First-principles data

According to r2SCAN meta-GGA, NiPd₇Cu₄ (P-1, #2) has a resistivity–mean free path product along the worst axis of 20.0 ×10⁻¹⁶ Ω m² and a current spin polarization of 40 %.

At the r2SCAN meta-GGA level, ZnSn₂ (Fm-3m, #225) shows a Zn–Sn nearest-neighbor distance of 2.90 Å.

According to r2SCAN meta-GGA, Y4CTe2Se (P2/m) has a colour parameter L* of 61, an a* of 1, a yellowness (b*) of 4 and a chroma in the CIE L*a*b* colour space of 5.

According to r2SCAN meta-GGA, Au₅Sb (P4/mmm, #123) has a per-atom electron population of the occupied Au(5d) states of 9.7, a normalized first moment of the occupied Au 5d projected density of states about EF of -4.41 eV, a per-atom electron population of the occupied Sb(5s) states of 1.9, a normalized first moment of the occupied Sb 5s projected density of states about EF of -9.32 eV, a per-atom electron population of the occupied Sb(5p) states of 3.3 and a normalized first moment of the occupied Sb 5p projected density of states about EF of -4.44 eV.

According to r2SCAN meta-GGA, KMo3S3 (P63/m) has a Mo–S nearest-neighbor distance of 2.49 Å and a K–S nearest-neighbor distance of 3.42 Å.

According to r2SCAN+U shifted to the HSE06 gap, Ni2CoTi3(PO4)6 (P1) has a computed E_onset − Eg of 0.21 eV, an optical absorption edge at 10 μm⁻¹ (direct transitions only) of 4.22 eV, a coefficient of direct absorption for 589 nm light of 0.00 per μm and a limiting efficiency of a 0.5-micrometre-thick solar cell based on the direct absorption spectrum of 7.0 %.

According to r2SCAN meta-GGA, NpAuGa (P6₃/mmc, #194) has a D(EF) with spin-orbit interaction of 0.73 per eV per atom.

At the r2SCAN meta-GGA level, CoRhIO₆ (P-31c, #163) shows an average partial charge on cobalt by Bader partitioning of 1.50 e, an average partial charge on rhodium by Bader partitioning of 1.45 e, an average partial charge on iodine by Bader partitioning of 3.40 e and an average partial charge on oxygen by Bader partitioning of -1.06 e.

According to r2SCAN meta-GGA, Ti₂AlC (R-3m, #166) has an elastic tensor component C11 of 320 GPa, an elastic tensor component C12 of 61.3 GPa, an elastic tensor component C13 of 59.7 GPa, an elastic tensor component C33 of 282 GPa, an elastic tensor component C44 of 89.4 GPa and an elastic tensor component C14 of 33.8 GPa.

At the r2SCAN shifted to the HSE06 gap level, Cu₃(SeO₃)₂Cl₂ (P-1, #2) shows a n(589 nm) at 21° from the b axis of 1.86, a n at 589 nm along the indicatrix axis 24° from the crystallographic c axis of 2.09 and an index of refraction at 589 nm along a principal axis tilted 15° from a of 2.17.

According to r2SCAN+rVV10, PbTe₃ (Im-3m, #229) has an unscreened Drude plasma energy of 7.33 eV, a lowest plasmon frequency of 5.68 eV, an opaque-surface solar absorptance α_sol of 29 %, a visible light transmittance of a 10 nm film of 11 % and an average interband contribution to Im(ε) in the 800–2500 nm range of 4.8.

According to r2SCAN+rVV10 shifted to the HSE06 gap, C12H10Cl2HgN2 (P-1) has an index of refraction at 589 nm along a principal axis tilted 32° from a of 1.71, a n(589 nm) at 15° from the b axis of 2.01 and a n at 589 nm along the indicatrix axis 31° from the crystallographic c axis of 2.50.

According to r2SCAN meta-GGA, Mn₆RuIr (P4/m, #83) has a formation energy per atom of -0.25 eV atom⁻¹.

At the r2SCAN meta-GGA level, MnIrSi (P-62m, #189) shows a colour parameter L* of 74, an a* of 1, a yellowness (b*) of 4 and a chroma in the CIE L*a*b* colour space of 4.

According to r2SCAN meta-GGA, Sc₆RuAl (I4/mmm, #139) has a magnetic moment per atom of 0.00 Bohr magnetons per atom.

At the r2SCAN+rVV10 level, Ba₆Pd₂TlBr₃ (C2/m, #12) shows a Ba 5d partial density of states at the Fermi level per eV per Ba atom of 0.58, a Pd 4d partial density of states at the Fermi level per eV per Pd atom of 0.026, a Tl 6s partial density of states at the Fermi level per eV per Tl atom of 0.012, a Tl 6p partial density of states at the Fermi level per eV per Tl atom of 0.98 and a Br 4p partial density of states at the Fermi level per eV per Br atom of 0.034.

At the r2SCAN+rVV10 level, Rb3Dy3US8 (R-3m) shows a spacing between the uppermost valence band and the next one of like spin of 0.06 eV.

According to r2SCAN+rVV10, NaAgBiCl₆ (C2/c, #15) has a magnetic moment per atom of 0.00 Bohr magnetons per atom.

According to r2SCAN meta-GGA, AgAsO₃ (R-3, #148) has a r2SCAN Eg w/o SOC of 1.02 eV.

According to r2SCAN meta-GGA, Mg4RhIrSi2 (P-6m2) has a zz component of the Rh electric-field-gradient tensor in its principal axis system of -1.44 ×10²¹ V/m² and an asymmetry parameter of the electric field gradient at Rh of 0.00.

At the r2SCAN+U level, CoPd2F9 (C2) shows a formation energy per atom of -1.66 eV atom⁻¹.

At the r2SCAN meta-GGA level, Sr₃GaRhO₆ (R-3c, #167) shows an average partial charge on strontium by Bader partitioning of 1.59 e, an average partial charge on gallium by Bader partitioning of 1.85 e, an average partial charge on rhodium by Bader partitioning of 1.20 e and an average partial charge on oxygen by Bader partitioning of -1.30 e.

At the r2SCAN+rVV10 level, (ClO2)RuF6 (P2/c) shows an average partial charge on ruthenium by Bader partitioning of 2.54 e, an average partial charge on chlorine by Bader partitioning of 2.46 e, an average partial charge on oxygen by Bader partitioning of -0.85 e and an average partial charge on fluorine by Bader partitioning of -0.55 e.

At the r2SCAN meta-GGA level, Hf₂InN (R3m, #160) shows a shear modulus of 98.3 GPa, a Young's modulus of 243 GPa, a lateral contraction ratio ν of 0.24, a density of 12 g/cm3, a bulk modulus of 154 GPa and a universal elastic anisotropy index of 0.10.

At the r2SCAN meta-GGA level, Sr2Au3In4Ga (P-4m2) shows a per-atom electron population of the occupied Au(5d) states of 9.6, a normalized first moment of the occupied Au 5d projected density of states about EF of -4.83 eV, a per-atom electron population of the occupied In(5s) states of 1.3, a normalized first moment of the occupied In 5s projected density of states about EF of -5.64 eV, a per-atom electron population of the occupied In(5p) states of 2.4 and a normalized first moment of the occupied In 5p projected density of states about EF of -2.82 eV.

At the r2SCAN meta-GGA level, Ca2Cu2Si (C2/c) shows a Ca 3d partial density of states at the Fermi level per eV per Ca atom of 0.28, a Cu 3d partial density of states at the Fermi level per eV per Cu atom of 0.045 and a Si 3p partial density of states at the Fermi level per eV per Si atom of 0.17.

According to r2SCAN meta-GGA, GdScS₃ (Pnma, #62) has an elastic tensor component C11 of 175 GPa, an elastic tensor component C12 of 57.4 GPa, an elastic tensor component C13 of 62.6 GPa, an elastic tensor component C22 of 118 GPa, an elastic tensor component C23 of 46.5 GPa and an elastic tensor component C33 of 116 GPa.

At the r2SCAN meta-GGA level, BaLa₂Mn₆Si₆ (I4/mmm, #139) shows a Ba 5d partial density of states at the Fermi level per eV per Ba atom of 0.16, a La 5d partial density of states at the Fermi level per eV per La atom of 0.35, a La 4f partial density of states at the Fermi level per eV per La atom of 0.078, a Mn 3d partial density of states at the Fermi level per eV per Mn atom of 0.49 and a Si 3p partial density of states at the Fermi level per eV per Si atom of 0.19.

At the r2SCAN meta-GGA level, Ta₄CoP (I422, #97) shows a Co–P nearest-neighbor distance of 2.47 Å and a Ta–Co nearest-neighbor distance of 2.60 Å.

At the r2SCAN meta-GGA level, RbLi₇Si₂O₈ (C2/m, #12) shows a band gap pressure coefficient of 83.2 meV/GPa, a computed hydrostatic deformation potential of the gap (dE_g/dlnV) of -5.77 eV, a computed dE_g^dir/d ln V of -6.48 eV and a bulk modulus of 69.4 GPa.

According to r2SCAN+U, Ca₂NiIrO₆ (P2₁/c, #14) has a volume of 11.3 Å3/atom.

According to r2SCAN meta-GGA, La₂Au₄ZnSi₃ (P-4m2, #115) has a formation energy per atom of -0.70 eV atom⁻¹.